DFT results

r²SCAN run on monoclinic Ir2RhNi9 in C2/m, monoclinic finished: mass per unit volume = 12.14 g/cm³, E_hull (compound itself excluded from the hull) = 15 meV/atom, cohesion energy = 5.12 eV per atom, DOS at the Fermi level = 1.13 per eV per atom
r²SCAN+U+rVV10 run on WF3 in Fd-3m finished: mass per unit volume = 4.73 g/cm³, E_hull (compound itself excluded from the hull) = 61 meV/atom
r²SCAN+U run on Ca4Fe2O7 in C2/m finished: mass per unit volume = 3.87 g/cm³
r²SCAN+rVV10 run on cubic GaInCs2F6 in Fm-3m, cubic finished: mass per unit volume = 5.07 g/cm³, E_hull (compound itself excluded from the hull) = 34 meV/atom, cohesion energy = 4.10 eV per atom
r²SCAN run on Rb2Si4O9 in R-3m finished: mass per unit volume = 3.60 g/cm³, E_hull (compound itself excluded from the hull) = 128 meV/atom, cohesion energy = 5.78 eV per atom; vs observed: Rb2Si4O9 (amorphous): density = 2.862 g/cm³
GGA-PBE run on rhombohedral Ir13Ce5 in R-3m, rhombohedral finished: mass per unit volume = 16.21 g/cm³, E_hull (compound itself excluded from the hull) = 4 meV/atom, cohesion energy = 7.17 eV per atom, DOS at the Fermi level = 1.07 per eV per atom
r²SCAN+rVV10 run on BaGeCl6 in P63/m finished: mass per unit volume = 3.23 g/cm³, E_hull (compound itself excluded from the hull) = 166 meV/atom, cohesion energy = 3.46 eV per atom
r²SCAN run on rhombohedral chromium borate in R-3c, rhombohedral finished: mass per unit volume = 4.25 g/cm³, E_hull (compound itself excluded from the hull) = -35 meV/atom, cohesion energy = 6.16 eV per atom
r²SCAN+rVV10 run on tetragonal ZnLi2S2 in P-4m2, tetragonal finished: mass per unit volume = 2.66 g/cm³, cohesion energy = 3.40 eV per atom
r²SCAN+U run on monoclinic V6Zn2CdO12 in C2/c, monoclinic finished: mass per unit volume = 5.32 g/cm³, E_hull (compound itself excluded from the hull) = 4 meV/atom
GGA-PBE run on monoclinic V3Se7 in C2/m, monoclinic finished: mass per unit volume = 5.18 g/cm³, E_hull (compound itself excluded from the hull) = 39 meV/atom, cohesion energy = 4.06 eV per atom, DOS at the Fermi level = 0.57 per eV per atom
r²SCAN+rVV10 run on KTlHg3Se4 in C2/m finished: mass per unit volume = 7.47 g/cm³, cohesion energy = 2.31 eV per atom
r²SCAN run on rhombohedral NpTh3O8 in R-3m, rhombohedral finished: mass per unit volume = 10.25 g/cm³, E_hull (compound itself excluded from the hull) = 8 meV/atom, cohesion energy = 7.80 eV per atom
r²SCAN+U+rVV10 run on NiMnCl4 in P21212 finished: mass per unit volume = 3.46 g/cm³, E_hull (compound itself excluded from the hull) = 42 meV/atom
r²SCAN+rVV10 run on LuAu3Te3 in R-3c finished: mass per unit volume = 10.16 g/cm³, E_hull (compound itself excluded from the hull) = 224 meV/atom, cohesion energy = 3.73 eV per atom
GGA-PBE run on cubic URaN3 in Pm-3m, cubic finished: mass per unit volume = 10.00 g/cm³, cohesion energy = 5.59 eV per atom, DOS at the Fermi level = 0.68 per eV per atom
r²SCAN run on orthorhombic CoLuB2 in Pnma, orthorhombic finished: mass per unit volume = 9.86 g/cm³, E_hull (compound itself excluded from the hull) = 54 meV/atom, cohesion energy = 5.93 eV per atom, DOS at the Fermi level = 0.24 per eV per atom
r²SCAN+rVV10 run on monoclinic PdBaRbS7 in Cm, monoclinic finished: mass per unit volume = 3.60 g/cm³, E_hull (compound itself excluded from the hull) = 44 meV/atom, cohesion energy = 3.75 eV per atom
GGA-PBE run on orthorhombic CuCsS in Cmcm, orthorhombic finished: mass per unit volume = 3.25 g/cm³, E_hull (compound itself excluded from the hull) = 9 meV/atom, cohesion energy = 3.20 eV per atom
r²SCAN run on hexagonal potassium magnesium vanadate in P6_3, hexagonal finished: mass per unit volume = 2.53 g/cm³, cohesion energy = 5.33 eV per atom
r²SCAN+rVV10 run on α-tin selenide finished: mass per unit volume = 6.10 g/cm³, E_hull (compound itself excluded from the hull) = 5 meV/atom, cohesion energy = 3.56 eV per atom; vs observed: density = 6.18 g/cm³ (theoretical (fully dense) density), cohesive energy = 619 kJ/mol (heats of formation)
r²SCAN run on tetragonal WRuKO6 in P4/nmm, tetragonal finished: mass per unit volume = 5.78 g/cm³, E_hull (compound itself excluded from the hull) = 79 meV/atom, cohesion energy = 5.36 eV per atom
HSE run on triclinic Pd3MnK4F12 in P-1, triclinic finished: mass per unit volume = 4.08 g/cm³
r²SCAN run on MgZrF6 in P42/m finished: mass per unit volume = 4.29 g/cm³, cohesion energy = 5.52 eV per atom
r²SCAN run on trigonal Be2LiKAs2 in P-3m1, trigonal finished: mass per unit volume = 3.14 g/cm³, E_hull (compound itself excluded from the hull) = 25 meV/atom, cohesion energy = 3.17 eV per atom
r²SCAN run on clinopyroxene MnNaGe2O6 finished: mass per unit volume = 4.57 g/cm³, E_hull (compound itself excluded from the hull) = 4 meV/atom, cohesion energy = 4.85 eV per atom
r²SCAN run on Ca2Pt9B5 in P3m1 finished: mass per unit volume = 12.87 g/cm³, cohesion energy = 5.95 eV per atom, DOS at the Fermi level = 0.40 per eV per atom
r²SCAN run on trigonal Fe2LiF6 in P321, trigonal finished: mass per unit volume = 3.86 g/cm³, E_hull (compound itself excluded from the hull) = 32 meV/atom, cohesion energy = 4.47 eV per atom, DOS at the Fermi level = 0.42 per eV per atom
r²SCAN+rVV10 run on rhombohedral Bi5Mg7 in R-3m, rhombohedral finished: mass per unit volume = 6.09 g/cm³, cohesion energy = 2.38 eV per atom, DOS at the Fermi level = 0.258 per eV per atom
r²SCAN run on monoclinic CsPbO4C in Pm, monoclinic finished: mass per unit volume = 5.62 g/cm³, E_hull (compound itself excluded from the hull) = 62 meV/atom, cohesion energy = 4.70 eV per atom
r²SCAN run on hexagonal Al2FeHf6 in P-62m, hexagonal finished: mass per unit volume = 11.18 g/cm³, E_hull (compound itself excluded from the hull) = 13 meV/atom, cohesion energy = 5.82 eV per atom, DOS at the Fermi level = 0.89 per eV per atom
GGA-PBE run on CrB-type PtNd finished: mass per unit volume = 11.51 g/cm³, E_hull (compound itself excluded from the hull) = 7 meV/atom, DOS at the Fermi level = 0.65 per eV per atom